DFT results

Compound & Space group & Case & Theory & Quadrupole coupling eQVzz/h of ³³S [MHz] & Net spin on the atom (in its Voronoi cell) [electrons] \\
\hline
wurtzite GaN & P6_3mc & S–vacancy complex (S_{N}–V_{Ga}), charge 0, spin 1, about C1 symmetry, nucleus: S with 3 Ga at 2.25 to 2.29 Å, part of the defect, 3.07 Å from the atom with the most spin & DD-PBE0 on HSE06 geometries & 4.18 & 0.058 \\
α-quartz SiO2 & P3_221 & Al–S complex (Al_{Si}–S_{O}), charge 0, spin 1/2, about C1 symmetry, nucleus: S with 1 Si at 2.12 Å and 1 Al at 2.33 Å, part of the defect and with the most spin & PBEsol on HSE06 geometries & -32.9 & 0.742 \\